Calculated properties

At the DFT-PBE level, Cu substituting for Mg in CdMgO2 (space group P3m1) (1 in 9) shows a lattice constant a of 3.445 Å, a lattice constant c of 5.661 Å, a mean distance from the doped site to its 4 nearest neighbours of 2.064 Å and a change in volume per atom of 0.010 %.

At the DFT-PBEsol level, Sn substituting for Ti (next to 3 C and 3 N) in Ti3CN2 (space group P-3m1) (1 in 12) shows a density of states within about 0.4 eV of the Fermi level of 0.363 states/eV per atom.

At the PET-MAD-S 1.6 (machine-learned potential) level, TiMoN2 (space group P-3m1) shows a volume of 10 Å³/atom.

According to DFT-PBEsol, a (101̄0) slab of GaAl₅N₆ (thickness ≈ 9 Å, indexed as {11-20} in the underlying hexagonal cell) has an ionization potential of 5.9 eV.

At the GFN1-xTB (tight binding) level, In₄AsP₃ (space group P4̄3m, cubic) shows a volume of 27 Å³/atom.

At the DFT (LDA) level, Nb substituting for Ti in rock-salt TiN (space group Fm-3m) (1 in 16) (remark: doubtful: it includes the strain energy of another functional's geometry) shows a substitution energy of 1.6 eV.

According to DFT (LDA), the TiGeO₄ (010) surface (space group Cmmm, orthorhombic) (6.4 Å thin film) has a computed band gap of 1.7 eV.

According to DFT-PBEsol, Zr₂GeSi₃O₁₂ (space group P2, monoclinic) has a static dielectric constant of 6.

At the PBE+D3(BJ) level, Cl_S in 2H-MoS₂ (doped at 1 in 16, biaxially strained by +1.5% in the (0001) plane) shows a lattice constant a of 3.195 Å, a lattice constant c of 12.02 Å, a mean distance from the doped site to its 3 nearest neighbours of 2.521 Å and a change in volume per atom of 0.056 %.

According to DFT-HSE06, Sb_Pb in a sheet of PbBr₂ (6.25% Sb-doped) has an electron affinity of 4.2 eV.

At the DFT-PBEsol level, the MgFeF₄ (100) surface (space group Cmmm, orthorhombic) (10.0 Å thin film) shows a largest spin moment on one atom of 3.718 μB.

At the DFT-PBE level, a neutral Ag-on-As antisite in BaAg2As2 (space group I4/mmm) (25-atom cell) shows a density of states within about 0.4 eV of the Fermi level of 0.295 states/eV per atom.